r2SCAN meta-GGA run on Na2ZnSnSeTe3 (Cm) finished: heat of formation = -0.66 eV atom⁻¹
DFT-LDA run on MgZnCdSnSe4 (I-4) finished: heat of formation = -0.57 eV atom⁻¹
r2SCAN meta-GGA run on Ga4AlAsBi4 (R3m) finished: heat of formation = -0.06 eV atom⁻¹
PET-MAD-S 1.6 (machine-learned potential) run on TaNb2Mo (Immm) finished: heat of formation = -0.09 eV atom⁻¹
HSE06 hybrid DFT run on Mg2ScAg (F-43m) finished: heat of formation = -0.15 eV atom⁻¹
optB86b-vdW run on ordered Ba2Sn0.5Si0.5O4 (Pm) (remark: doubtful: it includes the strain energy of another functional's geometry) finished: heat of formation = -2.77 eV atom⁻¹
LAK run on Ba2ZnSi (Amm2) (remark: doubtful: it includes the strain energy of another functional's geometry) finished: heat of formation = -0.28 eV atom⁻¹
DFT-LDA run on Ti2Cu3Ga (P4/mmm) (remark: doubtful) finished: heat of formation = -0.09 eV atom⁻¹
optB88-vdW run on Zn2GeSiN4 (Pm) (remark: doubtful: it includes the strain energy of another functional's geometry) finished: heat of formation = -0.57 eV atom⁻¹
r2SCAN+SOC run on V6WSi (Pm-3) finished: heat of formation = -0.23 eV atom⁻¹
DFT-LDA run on GaAl2PN2 (P3m1) finished: heat of formation = -0.94 eV atom⁻¹
DFT (PBEsol) run on Mg4CdSSe4 (Imm2) finished: heat of formation = -1.11 eV atom⁻¹